Calculated properties

[r²SCAN+D3(BJ)-ATM] CaP4 (P21/c), (010) surface, 12.9 Å film: electron affinity = 3.6 eV
[r2SCAN] Ga2Al2BAs5 (11-20) (No. 160), 3.9 Å thick film: electron affinity = 3.7 eV
[sX-LDA] PtS2 (Pbca), sheet, 2 layers: electron affinity = 4.0 eV
[PBEsol] CaMgSb2, (100) film, about 9 Å thick ({100} on the underlying tetragonal axes), with Cd for the outermost Mg: electron affinity = 3.9 eV
[PBEsol] In3Ga2As4Sb (010) (No. 8), 8.5 Å thick film: electron affinity = 3.9 eV
[HLE16] RaAg2SiSe4 (I222), (001) surface, 12.5 Å film: electron affinity = 4.1 eV
[LDA] Cd5ZnTe6 (10-10) (No. 157), 20.4 Å thick film: electron affinity = 4.3 eV
[HSE06] LiBaP (P-6m2), (11-20) surface, 13.1 Å film: electron affinity = 1.8 eV
[HISS] CdSnGe2O6 (001) (No. 15), 7.9 Å thick film: electron affinity = 3.3 eV
[HISS] YZnPS, As substituting for S in a sheet, 1 in 8 (remark: doubtful): electron affinity = 5.6 eV
[r2SCAN] Mg2Cd3Se2Te3 (100) (No. 119), 4.5 Å thick film: electron affinity = 3.6 eV
[HISS+SOC] Hf2RuPdBi2 (010) (No. 122), 9.0 Å thick film: electron affinity = 3.8 eV